DFT results

With DFT (r2SCAN), we obtain for a Zn atom (bonded to 4 O at 1.91 to 2.03 Å) in amorphous InGaZnO4 of low density (5.53 g/cm³) (defect-free, quenched sample 7) (remark: such values missed their lab check; a learned potential made the glass; the sign means little, as η is near 1) a ⁶⁷Zn quadrupole coupling constant (C_Q) of -21.7 MHz and an electric-field-gradient (EFG) asymmetry η of 1.